Computed values

[In(HCO3)(OH)(H2O)4]⁺ in aqueous solution, octahedral, singlet, ligand bound by 1 O, protonated at O; ligand, in any protonation state: carbonate | B3LYP-D4/C-PCM with 12 explicit outer waters | average In–O(ligand) bond length: 2.167 Å | average In–OH bond length: 2.110 Å | average In–O_w bond distance: 2.230 Å | number of hydrogen bonds donated to outer-sphere water molecules: 8 | total number of HBs accepted from the outer solvating waters: 5